Computed values

At the DD-PBE0 level, fluorine substituting for oxygen in amorphous indium gallium oxide with In:Ga = 1:2 (oxygen site, original nearest neighbors: Ga 1.83 Å, In 2.06 Å, In 2.15 Å) (remark: a learned potential made the glass; not checked against measurements; one site in one model; it settled at another place or with other bonds; includes a lasting rearrangement of the glass) shows a Fermi level, counted upwards from the conduction band minimum, at which the ion takes two electrons and parts into a neutral O vacancy and a distant ion (charge +1) of -0.29 eV.

At the B3LYP-D4/C-PCM level, the first transition state in the aqueous cleavage of the Si-N bond of Si(SiH3)2(NH2)-NHSiH3 (a cluster model of silicon-rich nitride) by water (3 further explicit waters, in pure water, associative path; at this point: Si-O forms and H transfer) shows a Si-N distance (bond to the leaving group) of 1.734 Å, a magnitude of the imaginary frequency of 561 cm-1, a Si-O distance (forming bond) of 2.830 Å and an angle between the forming bond and the bond to the leaving group of 176 degrees.

At the optB86b-vdW on r2SCAN geometries level, Fe(C) in hexagonal molybdenum monocarbide (MoC) in P-6m2 (remark: not checked against measurements) shows a solution energy (against bulk Fe and diamond) of 4.41 eV.

At the RPBE//r2SCAN+rVV10 level, the etch step (*O)SiF3 + HCl(g) + NH3(g) → *OH + NH3(g) + SiClF3(g) (HCl breaking the last Si-O back bond, with NH3 as the proton's relay; once the site has reacted with 1 HF) on α-quartz SiO2(0001) with 9.7 geminal silanols per nm² (1.44 nm² cell) (remark: r2SCAN+rVV10 missed its lab check on barriers; a barrierless path may exist; a higher saddle may lie on the way; the saddle covers only a later part of the step) shows a transition-state energy (relative to the separated reactants) of 1.56 eV.

At the LAK on r2SCAN geometries level, a Zn atom (neighbours O at 1.90 and 1.95 Å; nearest metal Ga at 2.82 Å; 1.78 Å from the defect) at an O vacancy with one H 3.4 Å away (charge 0; as H on metal; the missing O was bonded to 1 Ga and 3 Zn; the metals nearest to the vacant site are Zn at 1.8 Å, Ga at 1.8 Å, Zn at 2.9 Å, Zn at 3.4 Å and Zn at 3.4 Å) in a-InGaZnO (In:Ga:Zn = 1:1:2) (remark: a learned potential made the glass; this form is never the stable one in HSE06) shows a net s spin on the atom (in its PAW sphere) of 0.059 electrons, a net p spin on the atom (in its PAW sphere) of 0.057 electrons and a net d spin on the atom (in its PAW sphere) of 0.015 electrons.

According to HSE06//r2SCAN+rVV10, the removal of one surface atom as SiCl4(g) on H-saturated Si(110) (one H bonded to each top Si atom) after 3.2 HCl per nm² have been adsorbed (1.25 nm² surface cell) (remark: not checked against measurements; a rebuilt layer, which a real surface needn't reach; an upper bound) has a removal energy (at the easiest site found, with any ligands taken from the surface) of -0.03 eV.

According to HSE06 on r2SCAN geometries, an O atom (bonded to 3 Ga; 2.83 Å from the defect) at an O vacancy holding two H (charge +2; as one H on metal and a hydroxyl; the missing O was bonded to 1 In, 1 Ga and 1 Zn; nearest metals Ga at 2.0 Å, In at 2.2 Å, Zn at 2.2 Å, Ga at 3.2 Å and Ga at 3.8 Å) in a-InGaZnO (In:Ga:Zn = 1:4:1) (remark: such values missed their lab check; a learned potential made the glass) has a quadrupole coupling C_Q of ¹⁷O of 5.63 MHz.

At the r2SCAN+rVV10 level, the ligand transfer F* + SiCl(CH3)3 → Cl* + SiF(CH3)3, which hands Cl to a top Al atom (originally bonded to 2 O and 2 F) on fluorine-passivated α-Al2O3(0001) with 10.2 fluorine atoms per nm² (1.37 nm² surface cell) (remark: the starting site has a lower form) shows a length of the new Cl-Al bond in the product of 2.06 Å.